cubic Y3Mg (#221), fixed Y3Al cell | HSE | density of states within about 0.2 eV of the Fermi level: 1.061 states/eV per atom | mean Fermi velocity: 2.875 10⁵ m/s
pyrite-type magnesium dioxide, uniaxial strain ∥ [001]: -1.5% | MACE-MPA-0 (machine-learned potential) | volume: 9.8 Å³ per atom
Zr3Ti6CN2 (C2/m), +1.6% biaxial strain in the (001) plane | TM | volume: 15.6 Å³ per atom
trigonal CaLa2Te3 (#164) | HSE | lowest optical phonon at the zone centre (negative if imaginary): 72.43 cm⁻¹